Calculated properties

According to PET-OMAD-S (machine-learned potential), rutile iridium dioxide (uniaxial [001] strain of -1%) has a lowest optical phonon at the zone centre (negative if imaginary) of 163.6 cm⁻¹.
According to MACE-MPA-0 (machine-learned potential), AlBiFe2O6 (space group #146) has a shear modulus (Hill average) of 60.48 GPa, a Young's modulus (Hill average) of 160.6 GPa, an elastic constant C11 of 262.4 GPa, an elastic constant C12 of 128.8 GPa, an elastic constant C13 of 99.35 GPa and an elastic constant C33 of 227.8 GPa.
At the revPBE level, ordered W0.5Mo0.5SeTe (space group #187) shows a hole mass (harmonic mean over directions) of 0.620 m_e.
According to PBEsol, hexagonal close-packed yttrium has a density of states within about 0.2 eV of the Fermi level of 1.945 states/eV per atom.
At the PBEsol level, ordered Si0.5Ge0.5 (space group #44) ((001)-plane biaxial strain: -0.5%) shows a volume of 22 Å³/atom.
At the HSE06 level, ordered W0.5Mo0.5STe (space group #187) (biaxially strained by +1.6% in the (10-10) plane, cell otherwise fixed) (remark: doubtful: the step to a band edge, which was taken from another method's bands, may not hold here) shows a theoretical band gap of 0.0 eV.
At the PBEsol level, ScGaO3 (space group #194) (uniaxial [0001] strain of -2%) shows a mean transverse strain of 0.666 %.
According to rev-vdW-DF2, ordered GeS1.5Se0.5 (space group #156) has a density of states within about 0.2 eV of the Fermi level of 0.168 states/eV per atom.
At the SevenNet-l3i5 (machine-learned potential) level, Ca2In2O5 (space group #139) (remark: without LO-TO splitting) shows a top optical phonon of 858 cm-1.
At the RPBE level, Zr6NiTe2 (space group #189) ((0001)-plane biaxial strain: +3.6%) shows a volume of 23 Å³/atom.
At the GW (G₀W₀@PBE) level, ordered AlP0.5As0.5 (space group #160) (biaxially strained by -3.6% in the (11-20) plane, cell otherwise fixed) shows a theoretical band gap of 1.7 eV.
At the vdW-DF-cx level, Sc2Ge2Te5 (space group P-3m1) (remark: doubtful: it includes the strain energy of another functional's geometry) shows an energy of formation of -0.7 eV/atom.
According to r²SCAN, Zn2PCl (space group #156) ((0001)-plane biaxial strain: -2.4%) has a theoretical band gap of 0.0 eV.
At the PBE level, BaHg (space group Pm-3m) shows a density of states within about 0.2 eV of the Fermi level of 0.722 states/eV per atom and a mean Fermi velocity of 6.419 10⁵ m/s.
According to r²SCAN, NaCsTe (space group P4/nmm) has a lowest optical phonon at the zone centre (negative if imaginary) of -74.94 cm⁻¹.
At the PBE+D3(BJ) level, ordered GaAs0.5P0.5 (space group #11) (remark: doubtful: it includes the strain energy of another functional's geometry) shows an energy of formation of -0.2 eV/atom.
According to PET-OMat-S (machine-learned potential), Ga4AlN2Sb3 (space group #160) has a volume of 22 Å³/atom.
According to r²SCAN, orthorhombic-I zirconium oxide (space group #61) (remark: doubtful: it includes the strain energy of another functional's geometry) has an energy relative to the fluorite structure of -47.06 meV/atom.
According to PBEsol, TiNbCo4 (space group #216) (remark: doubtful) has a largest spin moment on one atom of 0.115 μB.
According to PBE+D3(BJ), CuScF2Cl2 (space group P4mm) has a volume of 17 Å³/atom.
According to LDA, Ca2TaSnO6 (space group P4/mmm) (at 5 GPa) has a density of states within about 0.2 eV of the Fermi level of 0.398 states/eV per atom.
According to rev-vdW-DF2, MoCrTe4 (space group #187) (shear strain of +2.25% between the [11-20] and [1-100] directions) has a net moment of 0.3 μB/atom.
According to PBE, ordered Sc0.5Ga0.5N (space group #156) (lattice fixed to that of AlGaN2) has a lowest optical phonon at the zone centre (negative if imaginary) of 116.8 cm⁻¹, a mean electronic relative permittivity of 6.293, a long-wavelength refractive index (mean over directions) of 2.509 and a birefringence (extraordinary less ordinary index) of -0.024.
According to rev-vdW-DF2, PbGeO2 (space group P4/nmm) has a mean electron mass of 0.37 m_e.